Q: What does a mean-field microkinetic model on r2SCAN+rVV10//rev-vdW-DF2 (worse than guessing on published processes) give for thermal ALD of Rh on Rh(100) from Rh(C2H4)2(acac), then HCOOH (doses: 10 Pa for 2 s then 100 Pa for 10 s, with 5 s purges, acac: acetylacetonate) (remark: this model missed its lab check; the model has no sink for the precursor's carbon, so any that stays limits growth; self-limited growth, with solid C favoured)?
A: The net number of Rh atoms deposited per unit area per cycle at 400 °C is 0.80 atoms/nm².